Computed values

We ran DFT (LDA) on wz-ZnO with a cation-site Mg concentration of 33.3% ((0001) film at +2% biaxial strain, one quasi-random Zn32Mg16O48 cell) (remark: not checked against measurements) and found that its piezoelectrically stiffened longitudinal sound velocity along the c axis is 6.39 km/s.
We ran CCSD(T)//ωB97X-D3(BJ) on the gas-phase dissociative ionization e⁻ + BF2(OH2) → BF(OH2)⁺ + F + 2 e⁻ (remark: not checked against measurements) and found that its thermochemical threshold E_th(0 K) is 13.02 eV.
We ran ωB97M-V//PBE0-D3(BJ) on the gas-phase reaction Zn(C2H5)(hfac) → Zn(hfac) + C2H5 (hfac: hexafluoroacetylacetonate) (remark: not checked against measurements) and found that its enthalpy of reaction at 298 K is 286.9 kJ mol⁻¹.
When the reaction Si-O + HF → Si-F + H-O of one molecule with one Si-O bond in carbon-bridged OSG (SiCOH) with bridging CH2:O = 1:3 (model Si32C16O48H32) (at one 1.63 Å bond picked for a low transition state, with the attacked Si bonded to 3 O and 1 C, and the leaving O to 2 Si at an angle of 138° to the bond, in the product) is calculated with r2SCAN+rVV10 (remark: the glass is a bond-switching model), the QTAIM charge of the attacked Si center is 3.15 e, the Bader charge on the leaving O atom is -1.48 e, the net Bader charge on the reacting molecule's F is -0.85 e and the QTAIM charge of the transferred H atom is 0.66 e.
We ran ωB97M-V/C-PCM//B3LYP-D4 on breaking of the Si–O bond in the SiO2 model compound SiF3-OSi(OH)3 by the HO2⁻ ion (its O–O bond remaining unbroken) under aqueous conditions (3 further explicit waters, etchant at 1 mol/L, associative path) (remark: this method missed its lab check) and found that its free energy of the pre-reaction complex with respect to the isolated reactants at 25 °C is -23.0 kJ mol⁻¹, its ΔG of TS1 for Si-O bond formation at 25 °C with respect to the separate reactants is -20.3 kJ mol⁻¹, its Gibbs free energy at 25 °C of adduct intermediate Int1 referenced to the infinitely separated reactants is -18.4 kJ mol⁻¹, its G(INT2, adduct) − G(separated reactants) at 25 °C is -74.1 kJ mol⁻¹, its Gibbs free energy of TS3 (Si-O bond formation) relative to the separated reactants at 25 °C is -51.5 kJ mol⁻¹ and its Gibbs free energy change for forming the third intermediate (adduct) from the isolated reactants at 25 °C is -58.2 kJ mol⁻¹.
We ran transition-state theory on ωB97M-V//r2SCAN+rVV10 on bis(ethylcyclopentadienyl)ruthenium adsorbed on amorphous InGaZnO4 with 6.9 OH per 100 Å² of surface (1.16 nm² cell, gas at 10 Pa) (remark: not checked against measurements; crowded by its periodic images; one patch of a glass that a learned potential made; the slab has a lower form) and found that its log10 of the equilibrium site occupancy (fraction of sites) by the intact molecule at 250 °C, neglecting reactions is -2.0.
We ran r2SCAN on r2SCAN+rVV10 geometries on a surface Hf atom (bonded to 6 O, and to N of the adsorbate; 1.4 Å below the adsorbate-free surface's top heavy atom) beside intact adsorbed HfCp(NMe2)3 on a-HfO2 functionalized with OH at 6.7 groups/nm² (coverage 0.84 per nm²) (remark: one small patch, and a learned potential made the glass; at best metastable, as a reacted form is lower; a bond of the surface opens) and found that its Bader atomic charge q(Hf) in the electronic ground state is 2.65 e and its q_Bader(Hf) with the core hole (hole charge included) is 2.77 e.
We ran HSE06 ΔSCF on r2SCAN geometries on a P(Si)-B(Si) pair in β-Si3N4 (charge 0, atom: P with 4 N at 1.63 to 1.69 Å, part of the defect) (remark: such values missed their lab check, which had only other elements) and found that its P 2p XPS chemical shift vs. P on the Si site (q = +1) is -0.78 eV.
When the gas-phase dissociative electron attachment e⁻ + GaF3(NHMe2) → GaF2(NHMe2) + F⁻ is calculated with B2GP-PLYP-D3(BJ)//ωB97X-D3(BJ) (remark: not checked against measurements), the thermochemical threshold E_th(0 K) is 2.37 eV.
When randomly placed interstitial C atoms in NiSi (space group Pnma) (6.2 per 100 lattice sites, begun on the site that a learned potential chose, atoms at rest, averaged over directions) is calculated with LDA + Kubo-Greenwood on PBEsol geometries (remark: not checked against measurements; the interstitials may not be on their most stable site; another site could change it twofold or more; many defects may have changed form on relaxing; a cell changed shape, which a film might not allow), the ρ_0 is 135 micro-ohm cm and the ratio of residual resistivity ρ_0 to defect content is 22 μΩ cm per % of sites.
When the gas-phase dissociative ionization e⁻ + i-C3F7I → i-C3F7 + I⁺ + 2 e⁻ (parent molecule: heptafluoro-2-iodopropane) is calculated with ωB97M-V//ωB97X-D3(BJ), the thermochemical threshold E_th(0 K) is 12.41 eV.
When the aqueous cleavage of the Si-N bond of Si(NH2)3-NH2 (a cluster model of silicon nitride) by HO2⁻ (keeping its O-O bond) (3 further explicit waters, etchant at 1 mol/L, associative path) is calculated with ωB97M-V/SMD//B3LYP-D4 (remark: this method missed its lab check), the electronic energy of the entrance-channel complex relative to the separated-reactant asymptote is -40.5 kJ mol⁻¹, the E_el(TS1, Si-O formation) − E_el(separated reactants) is -13.6 kJ mol⁻¹, the electronic energy of INT1 (adduct) relative to the isolated reactants is -38.5 kJ mol⁻¹, the relative electronic energy of TS2 (H transfer, separated reactants as zero) is -22.2 kJ mol⁻¹, the ΔE_el(separated reactants → adduct IM2) is -51.6 kJ mol⁻¹ and the electronic energy of INT3 (adduct) relative to the separated reactants is -52.6 kJ mol⁻¹.
When the reaction OH(surface) + HF(g) → F(surface) + H2O(g) on α-cristobalite SiO2(101) with 4.9 single silanols per nm², in which 0.6 OH per nm² have been replaced by F (1.63 nm² cell) is calculated with HSE06//r2SCAN+rVV10 (remark: not checked against measurements), the mean reaction energy between zero coverage and this coverage is -0.39 eV.
We ran LAK on r2SCAN geometries on an O atom (neighbours In at 2.10 Å (which has 5 O), In at 2.18 Å (6 O), In at 2.25 Å (5 O), In at 2.32 Å (5 O); 1.45 Å from the defect) at an O vacancy holding one H (charge -1; as H on metal; the missing O was bonded to 3 In and 1 Zn; nearest metals Zn at 1.7 Å, In at 2.1 Å, In at 2.4 Å, In at 2.5 Å and In at 3.5 Å) in amorphous indium gallium zinc oxide with an atomic ratio of In:Ga:Zn = 3:1:2 (remark: such values missed their lab check; a learned potential made the glass; it may ionize in a larger cell; metals trap two of the electrons, and in HSE06 such forms are almost never as stable as charge +1; the sign means little, as η is near 1) and found that its ¹⁷O quadrupole coupling C_Q (eQV_zz/h) is -2.83 MHz and its asymmetry η_Q of the quadrupole coupling tensor is 0.91.
We ran ωB97M-V//r2SCAN+rVV10 on the reaction Ga* + 3 F* + Hacac(g) → Ga vacancy + GaF2(acac)(g) + HF(g) at a top Ga atom (originally bonded to 6 F) on hexacoordinate site on the (01-12) face of GaF3 (2.01 nm² cell) (remark: r2SCAN+rVV10 missed its lab check on which materials etch) and found that its overall reaction energy per atom removed is 3.28 eV.
We ran B2GP-PLYP-D3(BJ)//ωB97X-D3(BJ) on the gas-phase ion-pair dissociation e⁻ + SnF2Cl2 → SnFCl2⁺ + F⁻ + e⁻ (remark: not checked against measurements) and found that its thermochemical threshold E_th(0 K) is 10.25 eV.